| crystal | space group | system | theory | result | experiment |
|---|---|---|---|---|---|
| Zr2C | P-3m1 | - | HSE06 | average DOS within approximately ±0.2 eV of the Fermi level 0.415 states/eV per atom; mean Fermi velocity ⟨vF⟩ 4.227 10⁵ m/s | - |
| rhombohedral SnAl₃Sr₂ | R3̄m, No. 166 | - | PBEsol | average DOS within approximately ±0.2 eV of the Fermi level 0.445 states/eV per atom; G_VRH 35.40 GPa; modulus of elasticity (Hill average) 85.99 GPa; C11 102.1 GPa; C12 25.63 GPa; C13 30.68 GPa | - |
| trigonal ZnCo₂TiGe₂ | P3̄m1, No. 164 | same cell size and shape as ScCo₂ZnGe₂ | LDA | average DOS within approximately ±0.2 eV of the Fermi level 0.767 states/eV per atom | - |
| SrCaPt3Zn | R3m | - | LDA (VWN) | average DOS within approximately ±0.2 eV of the Fermi level 0.297 states/eV per atom | - |
| Nb2MoAl | Ama2 | - | r2SCAN | average DOS within approximately ±0.2 eV of the Fermi level 1.196 states/eV per atom | - |
| tetragonal Au₅Y | P4/mmm, No. 123 | - | PBEsol | average DOS within approximately ±0.2 eV of the Fermi level 0.319 states/eV per atom; G_VRH 30.66 GPa; modulus of elasticity (Hill average) 85.45 GPa; C11 146.0 GPa; C12 121.1 GPa; C13 123.0 GPa | - |
| Hf4Nb4MgIn | Cmmm | - | r2SCAN | average DOS within approximately ±0.2 eV of the Fermi level 0.895 states/eV per atom | - |
| BaAs3 | C2/m | +1.6% biaxial strain in the (001) plane | r2SCAN | average DOS within approximately ±0.2 eV of the Fermi level 0.042 states/eV per atom; elastic strain energy 3.449 meV/atom; average in-plane normal stress (+ tensile, − compressive) 1.225 GPa | - |
| tetragonal AgAuSc | I4mm, No. 107 | +2% strain along [110], no Poisson relaxation | OFR2 | average DOS within approximately ±0.2 eV of the Fermi level 0.370 states/eV per atom; mean Fermi velocity ⟨vF⟩ 5.483 10⁵ m/s; elastic strain energy 4.599 meV/atom; longitudinal stress in uniaxial tension (+) or compression (−) 4.122 GPa | - |
| tetragonal ordered Mg₀.₅Cd₀.₅Sc | P4/mmm, No. 123 | - | HSE06 | average DOS within approximately ±0.2 eV of the Fermi level 0.776 states/eV per atom; mean Fermi velocity ⟨vF⟩ 3.383 10⁵ m/s; G_VRH 29.78 GPa; modulus of elasticity (Hill average) 76.81 GPa; C11 116.3 GPa; C12 5.17 GPa | - |
| orthorhombic Mo₅W | Cmmm, No. 65 | - | PBEsol | average DOS within approximately ±0.2 eV of the Fermi level 0.592 states/eV per atom | - |
| tetragonal Ni₂PdRu | P4/mmm, No. 123 | same cell size and shape as MnPdNi₂ | WC | average DOS within approximately ±0.2 eV of the Fermi level 1.730 states/eV per atom; mean Fermi velocity ⟨vF⟩ 2.619 10⁵ m/s; largest on-site spin moment 0.000 μ_B | - |
| orthorhombic ordered Ta₀.₅Nb₀.₅C | Pmmn, No. 59 | - | LDA | average DOS within approximately ±0.2 eV of the Fermi level 0.318 states/eV per atom | - |
| cubic Cu₄NiZr | F4̄3m, No. 216 | same cell size and shape as ZrAuCu₄ | TPSS | average DOS within approximately ±0.2 eV of the Fermi level 0.452 states/eV per atom | - |
| cubic Co₃Si | Pm3̄m, No. 221 | - | PBEsol | average DOS within approximately ±0.2 eV of the Fermi level 1.376 states/eV per atom; mean Fermi velocity ⟨vF⟩ 1.929 10⁵ m/s; spin polarisation near the Fermi level -33.88 %; largest on-site spin moment 0.371 μ_B | - |
| Fe2CoZn | P4mm | - | LDA | average DOS within approximately ±0.2 eV of the Fermi level 0.883 states/eV per atom; mean Fermi velocity ⟨vF⟩ 2.181 10⁵ m/s; spin polarisation near the Fermi level -59.76 %; largest on-site spin moment 2.554 μ_B | - |
| orthorhombic GaCu₃Ba₂ | Pmm2, No. 25 | - | LDA | average DOS within approximately ±0.2 eV of the Fermi level 0.654 states/eV per atom | - |
| TiP-type zirconium monoarsenide | - | initial symmetry P63/mmc | LDA | average DOS within approximately ±0.2 eV of the Fermi level 0.300 states/eV per atom | - |
| hexagonal Ag₃Ga | P6̄m2, No. 187 | - | PBEsol | average DOS within approximately ±0.2 eV of the Fermi level 0.218 states/eV per atom; polarization-averaged intraband plasma energy 7.263 eV; Drude ħω_p (ab-plane component) 7.082 eV; free-carrier plasma energy in the c direction 7.612 eV; direction-averaged ρλ 11.54 10⁻¹⁶ Ω m²; resistivity–mean free path product in the basal plane 11.33 10⁻¹⁶ Ω m² | - |
| monoclinic InAgAu₄ | C2/m, No. 12 | - | r2SCAN | average DOS within approximately ±0.2 eV of the Fermi level 0.291 states/eV per atom; G_VRH 19.56 GPa; modulus of elasticity (Hill average) 55.80 GPa; Poisson's ratio (Voigt–Reuss–Hill average) 0.427; vL (polycrystal) 3.146 km/s; polycrystalline transverse sound velocity 1.124 km/s | - |
| hexagonal Ga₅PdSc₃ | P6̄2m, No. 189 | - | MS-B86bl | average DOS within approximately ±0.2 eV of the Fermi level 0.261 states/eV per atom | - |
| Li3Te2 | P4mm | - | AM05 | average DOS within approximately ±0.2 eV of the Fermi level 0.392 states/eV per atom | - |
| V8Pd | I4/mmm | - | WC | average DOS within approximately ±0.2 eV of the Fermi level 1.043 states/eV per atom | - |
| AgGaTe2 | P3m1 | - | rVV10 | average DOS within approximately ±0.2 eV of the Fermi level 0.778 states/eV per atom | - |
| Ti6Ga2C | P4/mmm | +2% uniaxial strain along [001] | r2SCAN | average DOS within approximately ±0.2 eV of the Fermi level 0.956 states/eV per atom; elastic strain energy 2.861 meV/atom; longitudinal stress in uniaxial tension (+) or compression (−) 2.956 GPa | - |
| cubic GaCa₃O | Pm3̄m, No. 221 | under biaxial strain of +1.6% in the (001) plane, other dimensions fixed | WC | average DOS within approximately ±0.2 eV of the Fermi level 0.717 states/eV per atom | - |
| trigonal PdIrBaO₆ | P312, No. 149 | - | LDA | average DOS within approximately ±0.2 eV of the Fermi level 0.616 states/eV per atom; spin polarisation near the Fermi level 6.37 %; largest on-site spin moment 1.033 μ_B | - |
| tetragonal Pd₅CuTi₂ | I4/mmm, No. 139 | ε_biax = -3.6% in the (001) plane | PBEsol+SOC | average DOS within approximately ±0.2 eV of the Fermi level 1.006 states/eV per atom; largest on-site spin moment 0.429 μ_B; largest absolute orbital contribution to an atom's magnetic moment 0.003 μ_B | - |
| cubic AlRh₂Cu | Fm3̄m, No. 225 | - | OFR2 | average DOS within approximately ±0.2 eV of the Fermi level 0.976 states/eV per atom; mean Fermi velocity ⟨vF⟩ 3.513 10⁵ m/s | - |
| tetragonal Mo₇Ti | P4/mmm, No. 123 | ε_biax = -1% in the (001) plane | BLYP | average DOS within approximately ±0.2 eV of the Fermi level 0.530 states/eV per atom | - |
| rhombohedral BiSnInAu₃ | R3, No. 146 | - | r2SCAN+SOC | average DOS within approximately ±0.2 eV of the Fermi level 0.363 states/eV per atom | - |
| B2 CoFe | Pm-3m | -1.2% biaxial strain in the (110) plane | r2SCAN+rVV10 | average DOS within approximately ±0.2 eV of the Fermi level 0.362 states/eV per atom; mean Fermi velocity ⟨vF⟩ 6.407 10⁵ m/s; spin polarisation near the Fermi level -29.29 %; largest on-site spin moment 3.067 μ_B; elastic strain energy 4.532 meV/atom; average in-plane normal stress (+ tensile, − compressive) -5.563 GPa | unstrained CoFe (Pm-3m): ordered moment 2.9 μB (for Fe, ordered alloy, neutron diffraction and magnetometer) |